Simulation summary

crystal	space group	case	functional	E_form [eV atom⁻¹]	experiment
AuHf3ScZn	No. 99	-	r2SCAN meta-GGA	-0.34	-
Rh2Si2Tb	No. 139	-	DFT (PBE)	-1.12	-
TiVS2	P-3m1	-	DFT (PBE)	-1.16	-
MoBP	P63mc	no spin	r2SCAN meta-GGA	0.30	-
HgAu2S4	P-1	-	r²SCAN+rVV10	-0.02	-
Ba2F2Te	No. 123	-	r²SCAN+rVV10	-3.36	-
Ga2GeN4Zn	No. 121	-	r²SCANh	-0.51	-
lithium hexafluoroaluminate	No. 146	-	r2SCAN meta-GGA	-3.47	Li3AlF6 (rhomb): formation enthalpy -3376.5 kJ/mol (298 K)
Hg2Na5	No. 15	-	DFT (PBE)	-0.17	Hg2Na5 (phase not stated): formation enthalpy -93.8 kJ/mol
CuGeSc	No. 160	without spin polarization	r2SCAN meta-GGA	-0.60	-
CoSbS	Pbca	-	r2SCAN meta-GGA	-0.37	-
La5Ni2Sn	No. 140	-	r2SCAN meta-GGA	-0.41	-